We ran r2SCAN meta-GGA on Hf$_{4}$Ti$_{2}$RhIr$_{5}$Bi$_{2}$Sb$_{4}$ [P$\bar{4}$m2, tetragonal] and found that its Young's modulus is 174 GPa.
When TlNbSe3 [P212121] is calculated with r2SCAN+rVV10, the Young's modulus is 46 GPa.
We ran r2SCAN meta-GGA on PbThMo10Re2Se4S12 [P-1] and found that its Young's modulus is 125 GPa.
When Zn$_{4}$Ge$_{3}$Se$_{10}$ [I$\bar{4}$2d, tetragonal] is calculated with r2SCAN+rVV10, the Young's modulus is 59 GPa.